Relaxed structures from a DFT study of interstitial H near the interface of pseudomorphic Al0.5Ga0.5N on GaN(0001)

They can include metastable forms and reference structures, such as a clean host or a free molecule. Learned potentials proposed many of the starting structures, and made any amorphous part.

A periodic cell (Al80Ga240HN320, charge +1), relaxed in HSE06:
641
Lattice="12.7344 11.0283 0 -12.7344 11.0283 0 0 0 25.6158" pbc="T T T"
N 0.001 1.837 0.723
N -4.776 4.596 0.678
N -1.591 4.595 0.723
N 1.588 4.585 0.673
N 4.777 4.588 0.717
N -0.01 7.347 0.67
N 6.372 7.347 0.67
N -6.37 7.352 0.679
N -3.184 7.354 0.723
N 3.185 7.356 0.745
N -11.141 10.11 0.724
N -7.962 10.108 0.679
N -4.777 10.111 0.723
N -1.602 10.112 0.673
N 1.594 10.11 0.745
N 4.77 10.107 0.698
N 7.968 10.114 0.717
N 11.142 10.108 0.678
N -9.554 12.863 0.679
N -6.366 12.865 0.723
N -3.188 12.866 0.679
N -0.006 12.873 0.717
N 3.181 12.875 0.67
N 6.375 12.873 0.717
N 9.55 12.866 0.679
N -4.778 15.621 0.678
N -1.592 15.627 0.723
N 1.588 15.625 0.678
N 4.778 15.627 0.723
N -3.181 18.382 0.723
N -0.002 18.38 0.679
N 3.185 18.382 0.724
Ga -3.19 3.673 1.33
Ga 0.001 3.673 1.341
Ga 3.178 3.668 1.327
Ga -4.783 6.432 1.33
Ga -1.595 6.432 1.341
Ga 1.571 6.417 1.306
Ga 4.795 6.423 1.319
Ga -9.547 9.194 1.345
Ga -6.375 9.188 1.331
Ga -3.186 9.193 1.341
Ga -0.025 9.181 1.306
Ga 6.381 9.181 1.305
Ga 9.561 9.193 1.341
Ga -11.138 11.948 1.344
Ga -7.965 11.942 1.331
Ga -4.772 11.949 1.343
Ga -1.601 11.947 1.327
Ga 11.138 11.943 1.33
Ga 1.592 11.971 1.319
Ga 4.773 11.966 1.305
Ga 7.967 11.953 1.341
Ga -6.36 14.702 1.341
Ga -3.189 14.701 1.33
Ga 0.002 14.714 1.341
Ga 3.178 14.711 1.327
Ga 6.374 14.714 1.341
Ga -4.774 17.455 1.327
Ga -1.586 17.466 1.343
Ga 1.586 17.462 1.331
Ga 4.779 17.468 1.344
Ga -0.003 20.216 1.331
Ga 3.188 9.193 1.35
N -3.188 3.675 3.293
N -0.005 3.671 3.3
N 3.181 3.674 3.292
N -4.779 6.434 3.293
N -1.595 6.432 3.3
N 1.564 6.411 3.268
N 4.801 6.413 3.276
N -9.55 9.192 3.301
N -6.372 9.189 3.293
N -3.19 9.19 3.299
N -0.033 9.179 3.268
N 6.395 9.179 3.267
N 9.559 9.19 3.299
N -11.142 11.948 3.301
N -7.962 11.946 3.293
N -4.773 11.947 3.301
N -1.595 11.947 3.292
N 7.96 11.949 3.3
N 11.139 11.944 3.293
N 1.587 11.98 3.276
N 4.779 11.978 3.267
N -6.361 14.699 3.299
N -3.185 14.703 3.293
N -0.001 14.714 3.299
N 3.181 14.709 3.291
N 6.37 14.714 3.299
N -4.774 17.458 3.291
N -1.59 17.465 3.301
N 1.589 17.463 3.293
N 4.776 17.465 3.301
N 0 20.218 3.293
N 3.184 9.191 3.395
Ga 3.181 7.252 3.836
Ga 1.503 10.159 3.836
Ga 4.862 10.16 3.84
Ga -0.003 1.832 3.929
Ga -4.773 4.601 3.932
Ga -1.596 4.591 3.928
Ga 1.583 4.576 3.931
Ga 4.782 4.575 3.927
Ga -0.011 7.347 3.925
Ga 6.378 7.347 3.925
Ga -6.369 7.354 3.932
Ga -3.19 7.352 3.928
Ga -11.143 10.108 3.929
Ga -7.96 10.109 3.933
Ga -4.783 10.108 3.929
Ga -1.613 10.113 3.931
Ga 7.978 10.111 3.927
Ga 11.149 10.109 3.932
Ga -9.551 12.862 3.932
Ga -6.368 12.86 3.929
Ga -3.187 12.868 3.931
Ga -0.014 12.884 3.927
Ga 3.184 12.88 3.925
Ga 6.378 12.884 3.927
Ga 9.554 12.868 3.931
Ga -4.773 15.621 3.931
Ga -1.596 15.628 3.928
Ga 1.591 15.63 3.931
Ga 4.774 15.629 3.928
Ga -3.181 18.38 3.928
Ga 0.001 18.383 3.932
Ga 3.182 18.382 3.929
N 3.182 7.312 5.83
Ga 3.183 9.191 5.777
N 1.555 10.13 5.83
N 4.811 10.131 5.831
N -0.001 1.838 5.889
N -4.776 4.596 5.89
N -1.592 4.596 5.888
N 1.591 4.598 5.89
N 4.774 4.597 5.888
N -6.368 7.352 5.891
N -3.184 7.352 5.888
N 0.003 7.355 5.886
N 6.362 7.355 5.885
N -11.144 10.109 5.889
N -7.96 10.11 5.891
N -4.777 10.109 5.889
N -1.591 10.109 5.89
N 7.956 10.108 5.888
N 11.142 10.109 5.891
N -9.552 12.868 5.89
N -6.369 12.866 5.889
N -3.184 12.866 5.89
N 0.001 12.865 5.888
N 3.183 12.862 5.885
N 6.364 12.866 5.888
N 9.549 12.866 5.89
N -4.777 15.624 5.89
N -1.594 15.623 5.889
N 1.591 15.622 5.89
N 4.774 15.622 5.888
N -3.187 18.381 5.888
N -0.001 18.38 5.891
N 3.182 18.38 5.889
Ga -3.185 3.676 6.525
Ga -0.004 3.673 6.524
Ga 3.183 3.674 6.525
Ga -4.777 6.434 6.525
Ga -1.597 6.431 6.524
Ga 1.582 6.43 6.526
Ga 4.782 6.43 6.525
Ga -9.552 9.19 6.524
Ga -6.369 9.19 6.525
Ga -3.189 9.19 6.524
Ga -0.008 9.185 6.525
Ga 6.374 9.185 6.525
Ga 9.553 9.19 6.524
Ga -11.144 11.946 6.524
Ga -7.96 11.947 6.525
Ga -4.777 11.947 6.524
Ga -1.594 11.949 6.525
Ga 7.959 11.948 6.524
Ga 11.142 11.947 6.525
Ga 1.592 11.956 6.525
Ga 4.773 11.957 6.525
Ga -6.367 14.701 6.524
Ga -3.184 14.705 6.525
Ga -0.002 14.708 6.524
Ga 3.183 14.709 6.524
Ga 6.367 14.708 6.524
Ga -4.773 17.46 6.524
Ga -1.593 17.462 6.524
Ga 1.591 17.463 6.524
Ga 4.774 17.463 6.524
Ga 0.001 20.219 6.525
H 3.175 9.186 7.737
N -3.184 3.677 8.482
N -0.003 3.676 8.483
N 3.182 3.678 8.482
N -4.775 6.434 8.482
N -1.589 6.436 8.484
N 1.596 6.436 8.482
N 4.768 6.436 8.484
N -9.552 9.19 8.484
N -6.369 9.19 8.482
N -3.185 9.189 8.483
N 0.004 9.193 8.482
N 6.361 9.193 8.482
N 9.549 9.189 8.483
N -11.144 11.948 8.484
N -7.96 11.948 8.482
N -4.776 11.947 8.484
N -1.592 11.947 8.482
N 1.59 11.941 8.484
N 4.774 11.941 8.482
N 7.956 11.947 8.484
N 11.141 11.947 8.482
N -6.368 14.704 8.483
N -3.185 14.705 8.482
N -0.001 14.705 8.483
N 3.182 14.699 8.481
N 6.365 14.705 8.483
N -4.781 17.464 8.481
N -1.595 17.462 8.484
N 1.591 17.46 8.482
N 4.773 17.46 8.484
N -0.001 20.218 8.482
N 3.181 9.19 8.741
Ga -0.003 1.835 9.12
Ga -4.775 4.597 9.117
Ga -1.595 4.595 9.121
Ga 1.588 4.588 9.119
Ga 4.776 4.587 9.122
Ga -6.368 7.353 9.117
Ga -3.187 7.351 9.121
Ga -0.001 7.352 9.125
Ga 6.367 7.353 9.125
Ga -11.145 10.108 9.119
Ga -7.96 10.109 9.116
Ga -4.78 10.108 9.12
Ga -1.601 10.111 9.119
Ga 7.965 10.11 9.122
Ga 11.144 10.11 9.117
Ga -9.551 12.865 9.117
Ga -6.369 12.864 9.12
Ga -3.186 12.868 9.118
Ga -0.008 12.873 9.122
Ga 3.183 12.867 9.125
Ga 6.37 12.873 9.122
Ga 9.552 12.868 9.117
Ga -4.775 15.624 9.118
Ga -1.595 15.624 9.12
Ga 1.592 15.625 9.118
Ga 4.772 15.624 9.12
Ga -3.186 18.379 9.12
Ga 0 18.381 9.117
Ga 3.181 18.38 9.119
Ga 3.181 7.287 9.189
Ga 1.533 10.141 9.189
Ga 4.83 10.141 9.184
N -0.004 1.836 11.078
N -4.774 4.596 11.073
N -1.596 4.594 11.079
N 1.591 4.597 11.075
N 4.772 4.594 11.08
N 3.179 7.339 11.123
N -6.366 7.353 11.073
N -3.187 7.351 11.079
N 0.003 7.355 11.079
N 6.365 7.355 11.079
N -11.147 10.108 11.078
N -7.959 10.111 11.072
N -4.779 10.108 11.078
N -1.591 10.109 11.075
N 1.578 10.114 11.123
N 4.786 10.116 11.116
N 7.955 10.107 11.08
N 11.143 10.11 11.073
N -9.55 12.869 11.073
N -6.371 12.865 11.078
N -3.182 12.867 11.073
N -0.003 12.865 11.08
N 3.184 12.865 11.079
N 6.362 12.865 11.08
N 9.551 12.867 11.073
N -4.775 15.625 11.074
N -1.596 15.622 11.079
N 1.593 15.624 11.073
N 4.771 15.621 11.079
N -3.189 18.379 11.079
N 0 18.381 11.073
N 3.18 18.379 11.078
Ga -3.188 3.675 11.719
Ga -0.001 3.675 11.709
Ga 3.18 3.674 11.721
Ga -4.78 6.432 11.718
Ga -1.594 6.433 11.711
Ga 1.579 6.424 11.742
Ga 4.784 6.426 11.731
Ga -9.551 9.191 11.706
Ga -6.372 9.189 11.717
Ga -3.186 9.191 11.709
Ga -0.015 9.185 11.742
Ga 3.184 9.191 11.733
Ga 6.374 9.185 11.742
Ga 9.554 9.191 11.709
Ga -11.142 11.948 11.707
Ga -7.963 11.945 11.718
Ga -4.775 11.948 11.708
Ga -1.596 11.946 11.721
Ga 7.96 11.949 11.71
Ga 11.139 11.945 11.718
Ga 1.59 11.96 11.731
Ga 4.774 11.957 11.742
Ga -6.365 14.703 11.709
Ga -3.187 14.703 11.719
Ga -0.001 14.708 11.709
Ga 3.18 14.705 11.721
Ga 6.368 14.708 11.709
Ga -4.777 17.459 11.722
Ga -1.591 17.463 11.707
Ga 1.588 17.461 11.718
Ga 4.775 17.463 11.707
Ga -0.003 20.217 11.717
N -3.215 3.659 13.685
N 0.029 3.694 13.662
N 3.152 3.659 13.687
N -4.806 6.416 13.684
N 1.557 6.414 13.7
N 4.808 6.449 13.677
N -1.562 6.451 13.664
N -9.521 9.208 13.66
N -6.399 9.173 13.684
N -3.154 9.208 13.662
N -0.034 9.171 13.7
N 3.213 9.208 13.678
N 6.339 9.171 13.7
N 9.58 9.208 13.662
N -7.99 11.93 13.684
N -1.623 11.93 13.687
N 4.744 11.934 13.7
N 11.111 11.93 13.684
N -11.113 11.965 13.66
N -4.746 11.965 13.661
N 1.621 11.969 13.677
N 7.988 11.965 13.663
N -6.338 14.722 13.662
N -3.215 14.687 13.685
N 0.029 14.722 13.662
N 3.152 14.687 13.687
N 6.397 14.722 13.662
N -4.807 17.444 13.687
N 1.56 17.444 13.684
N -1.563 17.479 13.661
N 4.805 17.479 13.66
N -0.031 20.201 13.684
Ga 0.001 1.839 14.281
Al -4.777 4.595 14.268
Ga -1.591 4.596 14.283
Al 1.589 4.591 14.275
Ga 4.777 4.592 14.288
Al -0.006 7.35 14.28
Al 6.368 7.35 14.28
Al -6.37 7.352 14.267
Ga -3.183 7.354 14.283
Ga 3.185 7.351 14.293
Ga -11.141 10.111 14.28
Al -7.962 10.108 14.266
Ga -4.775 10.111 14.281
Al -1.598 10.11 14.275
Ga 1.591 10.112 14.293
Al 4.775 10.11 14.28
Ga 7.964 10.112 14.288
Al 11.141 10.109 14.267
Al -9.553 12.865 14.268
Ga -6.366 12.867 14.281
Al -3.187 12.866 14.268
Ga -0.002 12.871 14.289
Al 3.181 12.87 14.28
Ga 6.372 12.871 14.288
Al 9.549 12.866 14.268
Al -4.777 15.622 14.269
Ga -1.591 15.626 14.281
Al 1.589 15.624 14.269
Ga 4.777 15.626 14.282
Ga -3.181 18.382 14.282
Al -0.002 18.38 14.267
Ga 3.185 18.382 14.28
N 0.028 1.855 16.238
N -4.809 4.577 16.163
N -1.564 4.612 16.24
N 1.558 4.575 16.169
N 4.803 4.611 16.244
N -6.401 7.334 16.162
N -0.034 7.333 16.172
N 6.335 7.333 16.172
N -3.156 7.369 16.24
N 3.211 7.368 16.247
N -11.115 10.126 16.237
N -7.992 10.091 16.162
N -4.748 10.126 16.238
N -1.626 10.091 16.169
N 1.619 10.126 16.247
N 4.743 10.091 16.173
N 7.988 10.127 16.244
N 11.109 10.091 16.163
N -9.584 12.848 16.163
N -3.217 12.848 16.163
N 3.15 12.849 16.172
N 9.517 12.848 16.164
N -6.339 12.883 16.238
N 0.027 12.884 16.244
N 6.396 12.884 16.244
N -4.809 15.605 16.165
N -1.564 15.64 16.238
N 1.558 15.605 16.164
N 4.803 15.64 16.239
N -3.156 18.397 16.239
N -0.033 18.362 16.162
N 3.211 18.397 16.237
Ga -3.194 3.671 16.807
Al 0.004 3.678 16.805
Ga 3.173 3.669 16.811
Ga -4.786 6.428 16.807
Al -1.589 6.436 16.807
Ga 1.581 6.426 16.814
Al 4.78 6.435 16.809
Al -9.547 9.194 16.801
Ga -6.378 9.185 16.806
Al -3.181 9.193 16.805
Ga -0.012 9.185 16.814
Al 3.188 9.194 16.811
Ga 6.358 9.185 16.814
Al 9.556 9.194 16.805
Al -11.138 11.95 16.802
Ga -7.969 11.941 16.806
Ga -1.603 11.943 16.811
Ga 4.766 11.944 16.814
Ga 11.133 11.942 16.807
Al -4.771 11.95 16.803
Al 1.595 11.952 16.809
Al 7.965 11.951 16.807
Al -6.362 14.706 16.805
Ga -3.193 14.699 16.807
Al 0.004 14.709 16.805
Ga 3.173 14.702 16.811
Al 6.372 14.709 16.805
Ga -4.784 17.455 16.811
Al -1.587 17.465 16.802
Ga 1.582 17.457 16.806
Al 4.78 17.466 16.802
Ga -0.01 20.213 16.806
N 0.033 3.696 18.699
N -1.559 6.453 18.701
N 4.809 6.453 18.703
N -9.518 9.21 18.695
N -3.151 9.21 18.699
N 3.217 9.21 18.704
N 9.585 9.21 18.698
N -11.109 11.967 18.696
N -4.742 11.967 18.697
N 1.625 11.967 18.703
N 7.992 11.967 18.7
N -6.334 14.724 18.699
N 0.033 14.725 18.699
N 6.4 14.725 18.698
N -1.558 17.482 18.697
N 4.809 17.482 18.696
N -3.216 3.658 18.766
N 3.151 3.658 18.769
N -4.808 6.415 18.765
N 1.559 6.415 18.772
N -6.4 9.172 18.765
N -0.032 9.172 18.772
N 6.335 9.172 18.772
N -7.991 11.929 18.765
N -1.624 11.93 18.769
N 4.743 11.93 18.772
N 11.11 11.929 18.765
N -3.216 14.686 18.766
N 3.151 14.687 18.769
N -4.807 17.443 18.769
N 1.56 17.444 18.765
N -0.032 20.201 18.765
Ga 0.008 1.842 19.334
Al -4.782 4.593 19.334
Ga -1.585 4.599 19.335
Al 1.585 4.591 19.336
Ga 4.783 4.599 19.337
Al -6.374 7.35 19.333
Al -0.007 7.349 19.338
Al 6.361 7.349 19.338
Ga -3.178 7.357 19.335
Ga 3.191 7.357 19.34
Ga -11.135 10.114 19.334
Al -7.966 10.106 19.333
Ga -4.769 10.114 19.334
Al -1.599 10.106 19.336
Ga 1.599 10.115 19.34
Al 4.769 10.107 19.339
Ga 7.968 10.114 19.337
Al 11.137 10.106 19.333
Al -9.557 12.862 19.334
Ga -6.36 12.87 19.334
Al -3.191 12.864 19.334
Ga 0.007 12.873 19.337
Al 3.177 12.864 19.338
Ga 6.375 12.873 19.337
Al 9.545 12.864 19.334
Al -4.781 15.62 19.334
Ga -1.585 15.629 19.334
Al 1.585 15.622 19.334
Ga 4.783 15.63 19.335
Ga -3.175 18.385 19.335
Al -0.006 18.378 19.333
Ga 3.191 18.386 19.334
N -4.811 4.576 21.226
N 1.556 4.575 21.229
N -6.403 7.333 21.226
N -0.035 7.333 21.232
N 6.332 7.333 21.232
N -7.995 10.089 21.226
N -1.628 10.089 21.229
N 4.739 10.089 21.233
N 11.108 10.09 21.226
N -9.586 12.845 21.226
N -3.22 12.847 21.226
N 3.148 12.847 21.232
N 9.516 12.847 21.226
N -4.811 15.603 21.227
N 1.556 15.605 21.227
N -0.035 18.361 21.226
N 0.03 1.855 21.296
N -1.562 4.612 21.296
N 4.805 4.613 21.299
N -3.155 7.37 21.296
N 3.213 7.371 21.302
N -11.113 10.127 21.295
N -4.746 10.127 21.295
N 1.622 10.127 21.302
N 7.989 10.127 21.299
N -6.338 12.883 21.296
N 0.03 12.885 21.299
N 6.397 12.885 21.299
N -1.562 15.642 21.296
N 4.805 15.643 21.296
N -3.153 18.398 21.296
N 3.213 18.399 21.295
Ga -3.194 3.671 21.862
Al 0.003 3.678 21.863
Ga 3.173 3.668 21.86
Ga -4.787 6.428 21.862
Al -1.59 6.435 21.863
Ga 1.582 6.427 21.864
Al 4.779 6.436 21.866
Al -9.546 9.194 21.863
Ga -6.379 9.185 21.862
Al -3.181 9.193 21.863
Ga -0.011 9.186 21.864
Al 3.188 9.194 21.869
Ga 6.357 9.186 21.864
Al 9.557 9.193 21.863
Al -11.138 11.949 21.863
Ga -7.97 11.941 21.862
Ga -1.604 11.943 21.86
Ga 4.766 11.942 21.864
Ga 11.133 11.942 21.862
Al -4.772 11.95 21.863
Al 1.595 11.951 21.866
Al 7.965 11.952 21.862
Al -6.362 14.706 21.863
Ga -3.194 14.699 21.862
Al 0.004 14.71 21.863
Ga 3.173 14.703 21.86
Al 6.372 14.71 21.863
Ga -4.783 17.455 21.86
Al -1.586 17.465 21.863
Ga 1.581 17.458 21.862
Al 4.78 17.466 21.863
Ga -0.01 20.213 21.862
N -3.218 3.657 23.822
N 0.033 3.695 23.758
N 3.149 3.654 23.82
N -4.811 6.415 23.821
N 1.559 6.413 23.828
N -1.56 6.452 23.758
N 4.808 6.453 23.765
N -9.516 9.211 23.759
N -6.402 9.171 23.821
N -3.151 9.21 23.758
N -0.034 9.173 23.828
N 3.218 9.211 23.77
N 6.333 9.173 23.828
N 9.588 9.21 23.758
N -7.993 11.927 23.821
N -1.629 11.93 23.82
N 4.742 11.927 23.828
N 11.109 11.928 23.821
N -11.108 11.967 23.759
N -4.741 11.968 23.759
N 1.625 11.967 23.765
N 7.996 11.97 23.757
N -6.331 14.723 23.759
N -3.217 14.685 23.822
N 0.035 14.728 23.758
N 3.149 14.689 23.82
N 6.402 14.728 23.758
N -4.807 17.441 23.82
N 1.558 17.444 23.821
N -1.556 17.483 23.759
N 4.81 17.484 23.759
N -0.033 20.199 23.821
Ga 0.005 1.839 24.385
Al -4.779 4.595 24.394
Ga -1.588 4.597 24.384
Al 1.587 4.587 24.389
Ga 4.78 4.591 24.379
Al -0.009 7.348 24.387
Al 6.368 7.348 24.386
Al -6.372 7.351 24.395
Ga -3.181 7.356 24.384
Ga 3.188 7.356 24.39
Ga -11.137 10.112 24.386
Al -7.964 10.107 24.395
Ga -4.773 10.113 24.385
Al -1.602 10.11 24.389
Ga 1.597 10.113 24.39
Al 4.772 10.108 24.399
Ga 7.97 10.116 24.379
Al 11.141 10.108 24.394
Al -9.555 12.861 24.394
Ga -6.363 12.867 24.385
Al -3.19 12.865 24.394
Ga -0.001 12.874 24.379
Al 3.18 12.871 24.386
Ga 6.377 12.874 24.379
Al 9.549 12.866 24.394
Al -4.778 15.62 24.393
Ga -1.588 15.629 24.385
Al 1.587 15.625 24.393
Ga 4.781 15.63 24.384
Ga -3.177 18.384 24.384
Al -0.003 18.38 24.395
Ga 3.188 18.385 24.386
